Simulation summary

formula; symmetry; system; theory; result
IrCu; P-6m2; on the lattice of CoCu; DFT-LDA; "average DOS within approximately ±0.2 eV of the Fermi level 0.868 states/eV per atom; average band velocity magnitude at EF 3.999 10⁵ m/s"
calcium lead copper oxide (CaPbCuO3); Imm2; at 2.5 GPa; GGA-PBE; average DOS within approximately ±0.2 eV of the Fermi level 0.143 states/eV per atom